Calculated properties

| Compound | Space group | System | Functional | Remark | Result |
|---|---|---|---|---|---|
| ordered GaP₀.₈Sb₀.₂ | I4̄ | (100) face, film 13.2 angstroms in thickness | DFT-PBEsol | - | valence band maximum below the vacuum level 4.74 eV |
| AsCuGeSe | R3m | - | DFT (LDA) | - | density of states within about 0.2 eV of the Fermi energy 0.170 states/eV per atom; average electron speed at the Fermi level 4.258 10⁵ m/s |
| Al₃As₄Ga₃Sb₂ | P3m1 | neutral As-on-Sb antisite (next to 3 Al and 1 Ga), cell size N_atoms = 48 | HSE12 | - | calculated largest Eg near the Fermi energy 0.821 eV; calculated energy gap between occupied and unoccupied states 0.821 eV |
| ordered Ag₂HgGeTe₀.₅S₁.₅Se₂ | P1 | - | DFT-PBEsol | - | formation energy referenced to the C2 phases of Ag₂HgGeS₂Se₂ and Ag₂HgGeTe₂Se₂ 10.06 meV per atom |
| scandium aluminate perovskite | - | O-site Br (site 1 of 2), sublattice concentration 1/24 | DFT (r2SCAN) | doubtful: the cell, or its vacuum, may be too small for this result | maximum atom-resolved spin moment 0.319 Bohr magnetons |
| LaPSe | Pnma | neutral Se monovacancy, cell size N_atoms = 24 | hybrid DFT (HSE06) | - | calculated energy gap between occupied and unoccupied states 0.000 eV |
| Ba2MgZn3Si4 | P-4m2 | - | DFT-PBEsol | - | E_form -0.32 eV/atom |
| LaIrSb | P-62m | (10-10) surface, 6.5 Å film | DFT-PBEsol | - | E_vac − EF 2.61 eV |
| cobalt distannide | I4/mcm | Co-site Au, sublattice concentration 1/8 | DFT (LDA) | - | density of states within about 0.4 eV of the Fermi energy 0.537 states/eV per atom |
| CNbTi | R3m | C-site P (site 2 of 2), sublattice concentration 1/8 | DFT (r2SCAN) | - | c-axis length 15.27 Å; average distance from the impurity site to the 6 nearest atoms 2.341 Å; relative change in mean atomic volume 3.263 % |
| HfLaRh₂ | P4/mmm | - | DFT-PBEsol | - | elastic-constant Debye temperature TD 213.2 K |
| CN₂NbTi₂ | I4/mmm | - | DFT-PBEsol | - | density of states within about 0.4 eV of the Fermi energy 0.373 states/eV per atom |